Simulation summary

crystal, space group, functional, formation energy per atom [eV per atom]
CHfSiO6, No. 1, DFT-PBEsol, -2.45